DFT results

Formula	Space group	Method	Density [g/cm3]	ΔE vs. competing phases [meV/atom]	Atomization energy per atom [eV per atom]	DOS at the Fermi level [per eV per atom]
Sc2TeS	R3m, rhombohedral	r²SCAN	4.91	41	5.04	0.12